DFT results

Q: What does r2SCAN+rVV10 give for CH3 adsorbed on bare Ru(0001) (coverage 0.99 per nm², intact)?
A: The d_min(C_ads-Ru_surf) is 2.28 Å and the largest C-H bond length change, adsorbed minus free molecule is 0.037 Å.